First-principles data

gaseous LaCl3(OMe2)⁺, doublet, cation of: trichloro(dimethyl ether)lanthanum
functional: ωB97X-D3(BJ)
widest angle at lanthanum between La–Cl and La–O bonds: 122 degrees